DFT results

We ran DFT (r2SCAN) on triclinic Tl$_4$SnSe$_3$S in P-1, No. 2 and found that its net magnetic moment μ is 0.00 μ_B/atom.
When hexagonal Li$_2$CuP in P6$_3$/mmc, No. 194 is calculated with hybrid DFT (HSE06), the density is 3.33 g/cm3 and the formation energy ΔE$_{cp}$ relative to the most competing phases is -83 meV/atom.